Computed values

Calculations on a surface Ir atom (bonded to 9 Ir, and to C of the adsorbate; 1.1 Å below the adsorbate-free surface's top heavy atom) beside reacted COS (split into CO (on Ir) and S (on Ir)) on (111) surface of iridium with 25% of its fcc hollows occupied by oxygen in a 2×2 superstructure (coverage 0.98 per nm²) with r2SCAN+rVV10 (remark: other products may be lower) yield a min. Ir-Ir bond distance of 2.70 Å, a length of the longest iridium–iridium bond of 2.84 Å and a distance from surface Ir to the bonded C atom of the adsorbate of 1.84 Å.